Simulation summary

HSE06 ΔSCF on r2SCAN+rVV10 geometries predicts that a C atom (bonded to 3 H and Al) of intact adsorbed AlMe3 on OH-terminated m-HfO2(-111) (terminal OH: 2.3 nm⁻², bridging OH: 2.3 nm⁻²) (coverage 0.76 per nm²) (remark: its lab check passed, but had no case like this) has a C 1s binding energy (referenced to the vacuum level of the adsorbate-free surface, calibrated to one measured line) of 287.75 eV.

RPBE//r2SCAN+rVV10 predicts that the reaction PH2* → PH* + H* (decomposition of an adsorbed fragment; the group's H moves to a surface Si atom that is two bonds from its site, and its P atom bonds to a surface Ge atom that is two bonds from its site) at the two atoms of one dimer (Si-PH2 and Si-H) on otherwise clean Si(001)-2×1, with one Ge atom in the nearest like top site that isn't bonded to the site (2.36 nm² cell) (remark: not checked against measurements; a bare dimer is flat rather than buckled in some state) has a ΔEr to the product at the lowest-energy site found of -0.48 eV.

DD-r2SCAN predicts that a vacancy of C in C [Fd-3m] (net spin 3 μB at charge -1 and 2 μB at charge -2) has a (-1/-2) defect level above the top of the valence band of 4.99 eV and a (-1/-2) defect level below the bottom of the conduction band of 0.59 eV.

B2GP-PLYP-D3(BJ)//ωB97X-D3(BJ) predicts that the gas-phase ion-pair formation e⁻ + CuF(dmap) → Cu(dmap)⁺ + F⁻ + e⁻ (dmap: 1-dimethylamino-2-propoxo) (remark: not checked against measurements) has a minimum energy thermochemically required for the reaction at 0 K of 8.20 eV.

ωB97M-V//ωB97X-D3(BJ) gives gaseous TaF4(NHtBu) (name: (tert-butylamido)tetrafluorotantalum) a N 2p contribution to the orbital from which the electron is removed in vertical ionisation of 64 %, a C 2p contribution to the orbital from which the electron is removed in vertical ionisation of 16 %, a Ta 5d contribution to the orbital from which the electron is removed in vertical ionisation of 9 %, a F 2p contribution to the orbital from which the electron is removed in vertical ionisation of 5 % and a root-mean-square (RMS) radius of the orbital from which the electron is removed in vertical ionization of 1.6 Å.

r2SCAN + one-dimensional multiphonon theory with HSE06 coupling gives Co on Si's site in diamond cubic Si [Fd-3m] (net spin 2 μB at charge -1 and 3 μB at charge -2) (remark: one charge would lose its carrier to a band; such values missed their lab check badly, and real capture can be far faster) a direct multiphonon electron capture cross-section at room temperature, charge state -1 of 1.1e-18 cm².

ωB97M-V//ωB97X-D3(BJ) predicts that gaseous Mo(PH3)⁻ (sextet, anion of: (phosphine)molybdenum) (remark: the ion is at best metastable) has an electronic energy of the octet relative to the sextet of 0.50 eV.

B2GP-PLYP-D3(BJ)//ωB97X-D3(BJ) gives dissociative electron attachment to gas-phase ZrCl2Br2 yielding ZrClBr2⁻ + Cl (remark: not checked against measurements; a ground state's spin is unsure) a minimum energy thermochemically required for the reaction at 0 K of 3.56 eV.